DFT results

Task: estimate the rev-vdW-DF2 result for an atomically thin sheet of trigonal Sc2Ge2Se5 (P-3m1) (1 layer).
Answer: cleavage energy 0.28 J/m^2

Q: What does PET-OMat-S (machine-learned potential) give for the (0 0 1) facet of monoclinic CoNiSi2 (P2_1) (8.9 Å film)?
A: The specific surface energy is 1.17 J/m^2.

Q: What does r²SCAN give for the (1 0 0) facet of tetragonal AlSc4N5 (I4/m) (13.9 Å film)?
A: The calculated lowest direct bandgap is 1.171 eV.

Task: estimate the PBE result for the (0 1 0) facet of monoclinic Cs6InAs3 (P2_1/m) (9.7 Å film) (remark: doubtful: the gap is so narrow that the bands may be crossed or inverted).
Answer: calculated lowest direct bandgap 0.076 eV

Task: estimate the PBEsol result for the (1 0 0) facet of orthorhombic Ru2PAs (Pmn2_1) (8.0 Å film).
Answer: DOS within ~0.2 eV of EF 0.649 states/eV per atom

Task: estimate the PBEsol result for the (1 1 1) facet of body-centered cubic Mo (7.2 Å film).
Answer: avg. NN distance rNN 2.571 Å, slab thickness between the outermost nuclei 5.884 Å and smallest interatomic separation 2.482 Å

Task: estimate the r²SCAN result for a (001)-cut slab of TiCu2 (about 9 Å thick (on the ordered crystal's own axes), with Ru for the outermost Cu).
Answer: vacuum work function 4.54 eV

Q: What does PBEsol+D3 give for wurtzite MgTe (P6_3mc) (under -0.75% of biaxial strain in the (0001) plane)?
A: The calculated width of the largest electronic gap close to EF is 2.409 eV and the calculated E_LUMO − E_HOMO is 2.409 eV.
Experiment gives unstrained MgTe (β, wurtzite, P63mc) a band gap of 3.49 eV (direct).

Q: What does WC give for a neutral V_La center in scheelite LaNbO4 (24-atom cell, from the pure elements)?
A: The formation energy is 14.81 eV.

Task: estimate the r2SCAN+rVV10 result for MnCrAl2O4Cl4 (Fmm2).
Answer: maximum atom-resolved spin moment 3.297 μB

Q: What does PBE give for a neutral V_Si center (site 6 of 8) in monoclinic GeSi2 (Pm) (24-atom cell, Si-rich)?
A: The formation energy is 2.53 eV.

Q: What does PBEsol give for the (1 0 0) facet of tetragonal Mg2SnSiN4 (I-4) (9.4 Å film)?
A: The IP is 5.21 eV.

Task: estimate the r²SCAN result for a neutral Na vacancy in NaAlSi (P4/nmm) (24-atom cell, from the pure elements).
Answer: formation energy 1.20 eV

Q: What does LDA give for an atomically thin sheet of Zn3Si2GeS9 (remark: doubtful: the cell and its end members may not have kept one structure)?
A: The alloy formation energy referenced to the corresponding ZnSiS3 and ZnGeS3 sheets is -23.18 meV/atom.

Q: What does optB88-vdW give for tetragonal Fe4Co3Pt (P4/mmm)?
A: The DOS within ~0.4 eV of EF is 0.991 states/eV per atom, the spin polarization near the Fermi level is -68.03 % and the maximum atom-resolved spin moment is 2.777 μB.

Q: What does PET-MAD-S 1.6+D3(BJ) (machine-learned potential) give for TiBr2Cl2 (P2)?
A: The V/N is 27.4 Å³/atom.

Q: What does PBE give for orthorhombic Pt3ZnO6 (Cmmm)?
A: The calculated width of the largest electronic gap close to EF is 0.314 eV and the calculated E_LUMO − E_HOMO is 0.314 eV.

Task: estimate the PBE result for orthorhombic ScNbSi2 (Pmc2_1).
Answer: V/N 16.4 Å³/atom

Q: What does PBE give for a neutral V_Nb center (5-fold site) in a sheet of Nb2O5 (28-atom cell) (remark: doubtful: the moment doesn't fit the electron count, so bands are partly filled on this k-mesh)?
A: The M_tot per cell is 2.408 μB and the maximum atom-resolved spin moment is 0.586 μB.

Q: What does PBEsol give for a neutral N vacancy (site 1 of 4) in In6GaAlN8 (P3m1) (32-atom cell)?
A: The mean radial shift ⟨Δr⟩ of the defect's first neighbours (negative if inward) is -0.014 Å and the largest atomic shift in the host crystal is 0.321 Å.

Q: What does PBEsol give for a (11-20) film of YB2 (about 12 Å thick)?
A: The DOS within ~0.2 eV of EF is 0.372 states/eV per atom.

Q: What does PBEsol give for an As_S center in trigonal CsLi3S2 (P-3m1) (1 in 12) (remark: doubtful: it includes the strain energy of another functional's geometry)?
A: The substitutional energy is 3.23 eV.

Task: estimate the PET-OMAD-S (machine-learned potential) result for the (10-10) facet of hexagonal Na2MgSn (P6_3/mmc) (13.0 Å film).
Answer: specific surface energy 0.76 J/m^2

Task: estimate the PBEsol result for a S_F center (site 4 of 4) in orthorhombic GaAl2F9 (Cmmm) (1 in 18).
Answer: M_tot per cell 1 μB and maximum atom-resolved spin moment 0.493 μB